Calculated properties

With hybrid DFT (HSE06), we obtain for an O vacancy near the interface of amorphous Al2O3 on amorphous In3GaZn2O8 (5.2 Å into the amorphous Al2O3 from interface 1, at a site bonded to 4 Al) (remark: one site in one model; shallow levels aren't counted; a nearby site is lower; a lower state of another sort isn't counted; a lower structure may be missing) a charge state stable throughout the band gap of amorphous In3GaZn2O8 of 2 e.
Calculations on vacant O site near the boundary between non-crystalline HfO2 and non-crystalline In3GaZn2O8 (at a depth of 2.5 Å in amorphous In3GaZn2O8 from interface 1, with 3 In and 1 Zn nearest neighbors) with DFT (r2SCAN) (remark: one site in one model; shallow levels aren't counted; a lower structure may be missing) yield a charge state stable throughout the band gap of amorphous In3GaZn2O8 of 2 e.